First-principles data

According to r2SCAN meta-GGA, Na<sub>2</sub>TlRhO<sub>4</sub> (P2/m) has an electron density of states mass of 0.61 m_e, an effective density of conduction states at 300 K of 1.2e+19 per cm³, a distance to the next conduction band of 1.55 eV, a hole mass of 1.6 m_e, a hole density of states mass of 2.4 m_e and an effective density of valence states at 300 K of 9.3e+19 per cm³.
At the r2SCAN meta-GGA level, Li6RuH8 (Fm-3m) shows an electron density of states mass of 1.0 m_e, an effective density of conduction states at 300 K of 2.6e+19 per cm³, a distance to the next conduction band of 3.13 eV, a hole mass of 2.5 m_e, a hole density of states mass of 5.4 m_e and an effective density of valence states at 300 K of 3.1e+20 per cm³.
At the r2SCAN meta-GGA level, TaO(AsO<sub>4</sub>) (Pnma) shows an electron density of states mass of 2.8 m_e, an effective density of conduction states at 300 K of 1.2e+20 per cm³, a distance to the next conduction band of 0.00 eV, a hole mass of 2.6 m_e, a hole density of states mass of 7.3 m_e and an effective density of valence states at 300 K of 4.9e+20 per cm³.
According to r2SCAN+rVV10, C24H20Cl2N4 (P-1) has an electron density of states mass of 4.3 m_e, an effective density of conduction states at 300 K of 2.3e+20 per cm³, a distance to the next conduction band of 0.05 eV, a hole mass of 2.3 m_e, a hole density of states mass of 3.2 m_e and an effective density of valence states at 300 K of 1.5e+20 per cm³.
At the r2SCAN+rVV10 level, C<sub>12</sub>H<sub>16</sub>CdK<sub>2</sub>N<sub>12</sub>O<sub>16</sub> (C2/m) shows an electron density of states mass of 4.9 m_e, an effective density of conduction states at 300 K of 2.7e+20 per cm³, a distance to the next conduction band of 0.02 eV, a hole mass of 19 m_e, a hole density of states mass of 15 m_e and an effective density of valence states at 300 K of 1.5e+21 per cm³.
According to r2SCAN+U, LaCo<sub>3</sub>Cr<sub>4</sub>O<sub>12</sub> (Im-3) has an electron density of states mass of 24 m_e, an effective density of conduction states at 300 K of 3e+21 per cm³, a distance to the next conduction band of its spin of 0.00 eV, a hole mass of 3.0 m_e, a hole density of states mass of 5.9 m_e and an effective density of valence states at 300 K of 3.6e+20 per cm³.
At the r2SCAN meta-GGA level, Ca<sub>2</sub>H<sub>3</sub>Cl (P-3m1) shows an electron density of states mass of 1.4 m_e, an effective density of conduction states at 300 K of 4.2e+19 per cm³, a distance to the next conduction band of 0.55 eV, a hole mass of 0.29 m_e, a hole density of states mass of 0.40 m_e and an effective density of valence states at 300 K of 6.3e+18 per cm³.
According to r2SCAN+rVV10, K3ScU2Se6 (C2/m) has an electron density of states mass of 0.60 m_e, an effective density of conduction states at 300 K of 1.2e+19 per cm³, a distance to the next conduction band of its spin of 0.39 eV, a distance to the conduction bottom of the other spin of 0.32 eV, a hole mass of 2.1 m_e and a hole density of states mass of 6.0 m_e.
According to r2SCAN+rVV10, La<sub>6</sub>PdCl<sub>11</sub> (C2/m) has an electron density of states mass of 2.5 m_e, an effective density of conduction states at 300 K of 1e+20 per cm³, a distance to the next conduction band of its spin of 0.16 eV, a distance to the conduction bottom of the other spin of 0.14 eV, a hole mass of 2.3 m_e and a hole density of states mass of 3.2 m_e.
According to r2SCAN+rVV10, C<sub>11</sub>H<sub>13</sub>NO<sub>3</sub> (P-1) has an electron density of states mass of 4.7 m_e, an effective density of conduction states at 300 K of 2.6e+20 per cm³, a distance to the next conduction band of 0.04 eV, a hole mass of 11 m_e, a hole density of states mass of 11 m_e and an effective density of valence states at 300 K of 8.6e+20 per cm³.
According to r2SCAN+rVV10, CsRbPdCl<sub>4</sub> (Pmmm) has an electron density of states mass of 2.5 m_e, an effective density of conduction states at 300 K of 9.7e+19 per cm³, a distance to the next conduction band of 3.63 eV, a hole mass of 9.7 m_e, a hole density of states mass of 10 m_e and an effective density of valence states at 300 K of 8e+20 per cm³.
At the r2SCAN+U level, CaLaCoFeO<sub>6</sub> (Pc) shows an electron density of states mass of 1.9 m_e, an effective density of conduction states at 300 K of 6.4e+19 per cm³, a distance to the next conduction band of its spin of 0.00 eV, a distance to the conduction bottom of the other spin of 0.47 eV, a hole mass of 0.61 m_e and a hole density of states mass of 1.3 m_e.
According to r2SCAN+rVV10, AsSe6IF6 (P2/c) has an electron density of states mass of 2.8 m_e, an effective density of conduction states at 300 K of 1.2e+20 per cm³, a distance to the next conduction band of 0.25 eV, a hole mass of 3.6 m_e, a hole density of states mass of 5.6 m_e and an effective density of valence states at 300 K of 3.3e+20 per cm³.
According to r2SCAN+rVV10, Tl2ReCl4F2 (C2/m) has an electron density of states mass of 7.0 m_e, an effective density of conduction states at 300 K of 4.6e+20 per cm³, a distance to the next conduction band of its spin of 0.62 eV, a hole mass of 6.5 m_e, a hole density of states mass of 7.6 m_e and an effective density of valence states at 300 K of 5.2e+20 per cm³.
According to r2SCAN meta-GGA, KAgZrS<sub>3</sub> (P2<sub>1</sub>/m) has an electron density of states mass of 1.3 m_e, an effective density of conduction states at 300 K of 3.9e+19 per cm³, a distance to the next conduction band of 0.20 eV, a hole mass of 1.1 m_e, a hole density of states mass of 2.1 m_e and an effective density of valence states at 300 K of 7.8e+19 per cm³.
According to r2SCAN meta-GGA, RuTa<sub>2</sub>(P<sub>2</sub>O<sub>7</sub>)<sub>3</sub> (P2<sub>1</sub>/c) has an electron density of states mass of 3.8 m_e, an effective density of conduction states at 300 K of 1.8e+20 per cm³, a distance to the next conduction band of 0.00 eV, a hole mass of 26 m_e, a hole density of states mass of 18 m_e and an effective density of valence states at 300 K of 1.9e+21 per cm³.
At the r2SCAN meta-GGA level, Ba<sub>3</sub>Sc<sub>2</sub>O<sub>5</sub>Te (P4/mmm) shows an electron density of states mass of 0.96 m_e, an effective density of conduction states at 300 K of 2.4e+19 per cm³, a distance to the next conduction band of 0.58 eV, a hole mass of 0.79 m_e, a hole density of states mass of 5.1 m_e and an effective density of valence states at 300 K of 2.9e+20 per cm³.
According to r2SCAN meta-GGA, NaFeNbS<sub>3</sub> (P2<sub>1</sub>/m) has an electron density of states mass of 1.8 m_e, an effective density of conduction states at 300 K of 5.9e+19 per cm³, a distance to the next conduction band of its spin of 0.10 eV, a hole mass of 1.4 m_e, a hole density of states mass of 5.6 m_e and an effective density of valence states at 300 K of 3.4e+20 per cm³.
At the r2SCAN+U level, NiAlTeO6 (P42nm) shows an electron density of states mass of 7.6 m_e, an effective density of conduction states at 300 K of 5.3e+20 per cm³, a distance to the next conduction band of its spin of 0.00 eV, a hole mass of 2.0 m_e, a hole density of states mass of 2.7 m_e and an effective density of valence states at 300 K of 1.1e+20 per cm³.
According to r2SCAN+rVV10, Rb<sub>3</sub>Ca<sub>2</sub>MgCl<sub>9</sub> (P-3m1) has an electron density of states mass of 0.41 m_e, an effective density of conduction states at 300 K of 6.6e+18 per cm³, a distance to the next conduction band of 0.41 eV, a hole mass of 2.2 m_e, a hole density of states mass of 8.3 m_e and an effective density of valence states at 300 K of 6e+20 per cm³.
At the r2SCAN+rVV10 level, Cs<sub>2</sub>HI (R-3m) shows an electron density of states mass of 0.54 m_e, an effective density of conduction states at 300 K of 1e+19 per cm³, a distance to the next conduction band of 1.35 eV, a hole mass of 6.8 m_e, a hole density of states mass of 11 m_e and an effective density of valence states at 300 K of 8.8e+20 per cm³.
According to r2SCAN meta-GGA, CsSmP<sub>4</sub>O<sub>12</sub> (P2<sub>1</sub>/c) has an electron density of states mass of 0.57 m_e, an effective density of conduction states at 300 K of 1.1e+19 per cm³, a distance to the next conduction band of 0.32 eV, a hole mass of 31 m_e, a hole density of states mass of 17 m_e and an effective density of valence states at 300 K of 1.8e+21 per cm³.
At the r2SCAN+U level, CrSnO(BO<sub>3</sub>) (Pnma) shows an electron density of states mass of 1.4 m_e, an effective density of conduction states at 300 K of 4.3e+19 per cm³, a distance to the next conduction band of its spin of 0.22 eV, a hole mass of 1.5 m_e, a hole density of states mass of 2.4 m_e and an effective density of valence states at 300 K of 9.1e+19 per cm³.
According to r2SCAN+rVV10, Na2BaPbCl6 (R3) has an electron density of states mass of 1.1 m_e, an effective density of conduction states at 300 K of 2.8e+19 per cm³, a distance to the next conduction band of 0.82 eV, a hole mass of 6.5 m_e, a hole density of states mass of 12 m_e and an effective density of valence states at 300 K of 1.1e+21 per cm³.
According to r2SCAN meta-GGA, LiMgAsO4 (Pnma) has an electron density of states mass of 0.51 m_e, an effective density of conduction states at 300 K of 9.1e+18 per cm³, a distance to the next conduction band of 1.08 eV, a hole mass of 3.2 m_e, a hole density of states mass of 3.3 m_e and an effective density of valence states at 300 K of 1.5e+20 per cm³.
At the r2SCAN meta-GGA level, CoAl<sub>2</sub>Cr<sub>3</sub>S<sub>8</sub> (R3m) shows an electron density of states mass of 5.1 m_e, an effective density of conduction states at 300 K of 2.9e+20 per cm³, a distance to the next conduction band of its spin of 0.00 eV, a hole mass of 7.9 m_e, a hole density of states mass of 10 m_e and an effective density of valence states at 300 K of 7.9e+20 per cm³.
According to r2SCAN+rVV10, CdZnTe<sub>2</sub> (Cm) has an electron density of states mass of 0.10 m_e, an effective density of conduction states at 300 K of 8.4e+17 per cm³, a distance to the next conduction band of 0.60 eV, a hole mass of 0.50 m_e, a hole density of states mass of 0.82 m_e and an effective density of valence states at 300 K of 1.8e+19 per cm³.
According to r2SCAN+U, Na3LiMn2O6 (C2/m) has an electron density of states mass of 2.2 m_e, an effective density of conduction states at 300 K of 7.9e+19 per cm³, a distance to the next conduction band of its spin of 0.20 eV, a distance to the conduction bottom of the other spin of 0.93 eV, a hole mass of 8.8 m_e and a hole density of states mass of 8.1 m_e.
According to r2SCAN+rVV10, Li<sub>2</sub>Tl<sub>2</sub>Se<sub>3</sub>S (C2) has an electron density of states mass of 0.23 m_e, an effective density of conduction states at 300 K of 2.8e+18 per cm³, a distance to the next conduction band of 1.20 eV, a hole mass of 0.73 m_e, a hole density of states mass of 1.1 m_e and an effective density of valence states at 300 K of 2.8e+19 per cm³.
According to r2SCAN meta-GGA, Rb2PbO3 (Pnma) has an electron density of states mass of 0.50 m_e, an effective density of conduction states at 300 K of 8.9e+18 per cm³, a distance to the next conduction band of 0.60 eV, a hole mass of 10 m_e, a hole density of states mass of 11 m_e and an effective density of valence states at 300 K of 9.7e+20 per cm³.
According to r2SCAN meta-GGA, Li<sub>2</sub>PbGeS<sub>4</sub> (I-42m) has an electron density of states mass of 3.0 m_e, an effective density of conduction states at 300 K of 1.3e+20 per cm³, a distance to the next conduction band of 0.28 eV, a hole mass of 0.63 m_e, a hole density of states mass of 2.9 m_e and an effective density of valence states at 300 K of 1.2e+20 per cm³.
According to r2SCAN meta-GGA, catamarcaite Cu<sub>6</sub>GeWS<sub>8</sub> has an electron density of states mass of 0.44 m_e, an effective density of conduction states at 300 K of 7.4e+18 per cm³, a distance to the next conduction band of 0.12 eV, a hole mass of 1.5 m_e, a hole density of states mass of 2.8 m_e and an effective density of valence states at 300 K of 1.2e+20 per cm³.